- adsorbate-free Co(0001), surface Co atom (bonded to 9 Co, and to O of the adsorbate; 0.1 Å above the adsorbate-free surface's top heavy atom; one of 5 alike) beside the adsorbed product of the step MoO2Cl2 → MoOCl2* + O*, coverage 1.19 × 10¹⁴ cm⁻²: PBEsol ΔSCF on r2SCAN+rVV10 geometries (remark: its lab check passed, but had no case like this; its calibration, in a metal, may not carry over; the product may have lower forms; about the mean of a spin-split line) core-level Co 2p3/2 binding energy (from the Fermi level, calibrated to one measured line) 778.37 eV
- bare CoSi2(111) slab whose topmost trilayer is Si–Co–Si, surface Co atom (bonded to 7 Si, and to Cl of the adsorbate; 0.5 Å below the adsorbate-free surface's top heavy atom) beside reacted Si2Cl6 (split into Cl5Si2 (on Co) and Cl (on Co and Si)), coverage 0.91 × 10¹⁴ cm⁻²: RPBE ΔSCF on r2SCAN+rVV10 geometries (remark: its lab check passed, but had no case like this; its calibration, in a metal, may not carry over; other products may be lower) core-level Co 2p3/2 binding energy (from the Fermi level, calibrated to one measured line) 778.30 eV